Cs₃CuF₆ [P1̄], pressurized to 2 GPa; DFT-r2SCAN; volume: 19 Å³/atom